| Compound | Symmetry | System | Theory | Remark | Interstitial Ar–vacancy binding energy without zero-point correction (positive = attractive) [eV] | Ar–vacancy binding energy (relative to interstitial Ar, positive for attraction, with r2SCAN ZPE correction) [eV] |
|---|---|---|---|---|---|---|
| tetragonal CuAl2 | No. 140 | Ar at a vacancy trap on the Al sublattice, Ar adjacent to 11 Al and 4 Cu | RPBE on rescaled r2SCAN geometries | not checked against measurements; the small cell strains the interstitial, raising its energy | 2.39 | 2.38 |
| cubic NiAl | No. 221 | Ar at a vacancy trap on the Ni sublattice, Ar adjacent to 8 Al and 6 Ni | PBEsol on rescaled r2SCAN geometries | not checked against measurements; the small cell strains the interstitial, raising its energy | 4.25 | 4.26 |
| cubic Al3Sc | No. 221 | Ar at a vacancy trap on the Sc sublattice, Ar coordinated by 12 Al | r2SCAN+rVV10 on rescaled r2SCAN geometries | not checked against measurements; the small cell strains the interstitial, raising its energy | 4.04 | 4.03 |